Computed values

Compound & Symmetry & System & experimental value & Theory & Remark & Result \\
\hline
trigonal ordered ZnS$_{0.5}$Se$_{0.5}$ & P3m1 & - & - & vdW-DF-C09 & - & orientationally averaged effective hole mass (harmonic average) 0.381 m₀ \\
orthorhombic RbLuSeTe & Pmm2 & - & - & PW91 & doubtful & orientationally averaged effective hole mass (harmonic average) 0.904 m₀ \\
orthorhombic BaSrZrPbO$_6$ & Pmm2 & - & - & PBE & doubtful & orientationally averaged effective hole mass (harmonic average) 1.362 m₀ \\
SiGe & C2/m & - & - & GFN1-xTB (tight binding) & - & orientationally averaged effective hole mass (harmonic average) 0.161 m₀ \\
trigonal Y$_3$Sc$_2$InN$_6$ & P3m1 & - & - & PW91 & - & orientationally averaged effective hole mass (harmonic average) 0.437 m₀ \\
monoclinic MgV$_2$O$_6$ & C2/m & at 10 gigapascals & - & GLLB-SC & - & orientationally averaged effective hole mass (harmonic average) 2.804 m₀ \\
monoclinic SiO$_2$ & Cc & ε_[010] = +1%, uniaxial & - & PBEsol+D3(BJ) & doubtful & orientationally averaged effective hole mass (harmonic average) 2.886 m₀ \\
Ag2In2IClBr2 & P4mm & - & - & PBEsol & - & orientationally averaged effective hole mass (harmonic average) 0.781 m₀; elastic stiffness coefficient c$_{11}$ 34.81 GPa; elastic stiffness coefficient c$_{12}$ 17.08 GPa; elastic stiffness coefficient c$_{13}$ 8.58 GPa; elastic stiffness coefficient c$_{33}$ 13.08 GPa \\
monoclinic Pb$_2$ZrSnO$_6$ & Cm & +2.4% biaxial (001) strain at constant perpendicular cell length & - & LAK & doubtful & orientationally averaged effective hole mass (harmonic average) 1.536 m₀ \\
14H-SiC & - & ε_[1-100] = -0.8%, uniaxial & unstrained SiC (alpha, wurtzite, P63mc): hole mass = 1 m_e (300 K) & GFN1-xTB (tight binding) & - & orientationally averaged effective hole mass (harmonic average) 1.185 m₀ \\
trigonal GeBi$_3$SbTe$_7$ & P3m1 & (0001)-plane biaxial strain: +1.2% & - & GLLB-SC & - & orientationally averaged effective hole mass (harmonic average) 0.158 m₀ \\
monoclinic CaBeO$_4$ & P2$_1$/c & - & - & PBEsol+D3 & - & orientationally averaged effective hole mass (harmonic average) 2.348 m₀ \\